Simulation summary

A neutral Ti vacancy defect (site 3 of 3) in S5TeTi3 [P3m1, #156] (36 atoms/cell) was studied in HSE06+D3(BJ), where its density of states N(E) averaged over approximately EF ± 0.4 eV equals 0.169 states/eV per atom.
A neutral Mn-on-Pd antisite defect (site 1 of 5) in MnPd14W [P4/mmm, #123] (32 atoms/cell) was studied in HSE12, where its density of states N(E) averaged over approximately EF ± 0.4 eV equals 0.459 states/eV per atom, its spin polarisation in the vicinity of the Fermi level equals -9.59 %, its total spin magnetic moment of the cell equals 13.91 Bohr magnetons and its maximum spin magnetic moment on a single atom equals 4.572 Bohr magnetons.
Pt at the Pd position in Ir2PdZn4 [I4/mmm, #139] (1 in every 4 substituted) was studied in PBEsol, where its density of states N(E) averaged over approximately EF ± 0.4 eV equals 0.251 states/eV per atom.
TaBSe [R-3m] was studied in r2SCAN+rVV10+SOC, where its density of states N(E) averaged over approximately EF ± 0.4 eV equals 0.186 states/eV per atom.
Ag substituting for Rh in HfRhNi2 [P4/mmm] (1 in 8) was studied in PBEsol, where its density of states N(E) averaged over approximately EF ± 0.4 eV equals 0.780 states/eV per atom and its maximum spin magnetic moment on a single atom equals 0.000 Bohr magnetons.
Mg substituting for Ag in PtAg3 [Pm-3m] (1 in 24) was studied in vdW-DF-cx, where its density of states N(E) averaged over approximately EF ± 0.4 eV equals 0.291 states/eV per atom.
Within r2SCAN, a neutral Pt-on-Zn antisite in Sr3Pt7Zn2 [C2/m] (48-atom cell) is found to have a density of states N(E) averaged over approximately EF ± 0.4 eV of 0.455 states/eV per atom.
Within PBEsol, a neutral Rh-on-Ga antisite defect (8-fold site) in CuGa2Rh4Y [P4/mmm, #123] (32 atoms/cell) is found to have a density of states N(E) averaged over approximately EF ± 0.4 eV of 0.737 states/eV per atom.
V substituting for Nb in NbB2 [P-3m1] (1 in 18) was studied in LDA, where its density of states N(E) averaged over approximately EF ± 0.4 eV equals 0.354 states/eV per atom.
Ga3Al3N4As2 [P3m1] was studied in optB88-vdW, where its density of states N(E) averaged over approximately EF ± 0.4 eV equals 0.113 states/eV per atom.
Y at the Pd position in pyrite-type PdSe2 (1 in every 8 substituted) was studied in MS0, where its density of states N(E) averaged over approximately EF ± 0.4 eV equals 0.533 states/eV per atom.
Within r2SCAN, Co5Cu2Ru [Immm, #71] is found to have a density of states N(E) averaged over approximately EF ± 0.4 eV of 0.778 states/eV per atom, a spin polarisation in the vicinity of the Fermi level of -52.27 % and a maximum spin magnetic moment on a single atom of 1.968 Bohr magnetons.